Calculated properties

rVV10 run on MoO3-II (P21/m), +1.6% uniaxial strain along [010] finished: E_strained − E_unstrained = 2.156 meV/atom, stress along the uniaxial loading direction (positive for tension) = 3.422 GPa
DFT (PBE) run on Ge5Si11 (No. 6), (010) biaxial strain, ε = +1% finished: E_strained − E_unstrained = 2.263 meV/atom, average in-plane normal stress (+ tensile, − compressive) = 1.791 GPa
MACE-MPA-0 (machine-learned potential) run on cubic perovskite CsSnI3, +2.4% uniaxial deformation along [111] finished: E_strained − E_unstrained = 1.031 meV/atom, stress along the uniaxial loading direction (positive for tension) = 0.281 GPa
GFN1-xTB (tight binding) run on 2H-SiC, -1% uniaxial deformation along [1-100] finished: E_strained − E_unstrained = 1.256 meV/atom, stress along the uniaxial loading direction (positive for tension) = -3.543 GPa
PBE+D3(BJ) run on Bi2Te2S (No. 166), (0001) biaxial strain, ε = +2.4% finished: E_strained − E_unstrained = 7.653 meV/atom, average in-plane normal stress (+ tensile, − compressive) = 1.643 GPa
PET-OMAD-S (machine-learned potential) run on BaSrCaMgSi2O8 (P3m1), +3% uniaxial strain along [0001] finished: E_strained − E_unstrained = 7.223 meV/atom, stress along the uniaxial loading direction (positive for tension) = 5.806 GPa
MACE-MPA-0 (machine-learned potential) run on α-WB, (001) biaxial strain, ε = -1.6% finished: E_strained − E_unstrained = 11.18 meV/atom, average in-plane normal stress (+ tensile, − compressive) = -10.61 GPa
DFT (r2SCAN) run on Sr2PbTi3O9 (No. 123), (001) biaxial strain, ε = +1% finished: E_strained − E_unstrained = 2.498 meV/atom, average in-plane normal stress (+ tensile, − compressive) = 3.585 GPa
DFT (PBE) run on In4GaP2As3 (Imm2), +3% biaxial strain in the (100) plane, other dimensions held finished: E_strained − E_unstrained = 18.55 meV/atom, average in-plane normal stress (+ tensile, − compressive) = 3.450 GPa
EAM (force field) run on TiW4 (No. 12), -0.75% uniaxial deformation along [010] finished: E_strained − E_unstrained = 0.984 meV/atom, stress along the uniaxial loading direction (positive for tension) = -2.571 GPa
EAM (force field) run on CoPd2Au2Cu (Pm), +2% biaxial strain in the (001) plane, other dimensions held finished: E_strained − E_unstrained = 13.16 meV/atom, average in-plane normal stress (+ tensile, − compressive) = 6.872 GPa
rigid-ion Morse (force field) run on Ba2SrTi3O9 (No. 65), (001) biaxial strain, ε = -2% finished: E_strained − E_unstrained = 7.430 meV/atom, average in-plane normal stress (+ tensile, − compressive) = -4.878 GPa
EAM (force field) run on FeCo3 (No. 25), -3% biaxial strain in (010), no Poisson relaxation finished: E_strained − E_unstrained = 27.96 meV/atom, average in-plane normal stress (+ tensile, − compressive) = -14.78 GPa
SevenNet-0 (machine-learned potential) run on ScInO3 (R32), +3% biaxial strain in the (0001) plane finished: E_strained − E_unstrained = 19.83 meV/atom, average in-plane normal stress (+ tensile, − compressive) = 8.321 GPa
rev-vdW-DF2 run on ZrSnSSe3 (No. 156), (0001) biaxial strain, ε = -1.2% finished: E_strained − E_unstrained = 3.133 meV/atom, average in-plane normal stress (+ tensile, − compressive) = -1.651 GPa
DFT (PBEsol) run on In2GaAlSb4 (Pm), -1.6% biaxial strain in the (100) plane finished: E_strained − E_unstrained = 3.681 meV/atom, average in-plane normal stress (+ tensile, − compressive) = -1.173 GPa